Simulation summary

- Be₂TeSe in Cmmm, no. 65: PBE0 calculated band gap 3.81 eV
- ZrCoNiSi₂ in I4̄m2, no. 119: WC calculated band gap 0.00 eV
- AlB4P5 in R3m: HSE (remark: doubtful) calculated band gap 0.34 eV
- Hf₅BN₄ in I4/m, no. 87, P = 6 GPa: WC calculated band gap 0.00 eV
- CaMgAu₂ in P4/mmm, no. 123, sheared by +3.6% between the [100] and [001] axes: HSE calculated band gap 0.00 eV
- Zr₂Ti₂CN in Cmmm, no. 65: HSE calculated band gap 0.00 eV
- Al2C in P63/mmc: HSE12+SOC calculated band gap 0.60 eV
- AgHg₂ScSe₄ in I4̄2m, no. 121, in the unit cell of AgHg₂AlSe₄: GGA-PBEsol calculated band gap 0.61 eV
- BaMgPH in P6₃mc, no. 186, -3% biaxial strain in (0001), no Poisson relaxation: GGA-PBEsol calculated band gap 1.00 eV
- AuRhO2 in P63/mmc: HSE calculated band gap 1.54 eV
- TaMoNb₄W₆ in I4/mmm, no. 139: HSE calculated band gap 0.00 eV
- In₅GaS₈ in I4̄, no. 82, P = 8 GPa: r2SCAN+SOC calculated band gap 0.00 eV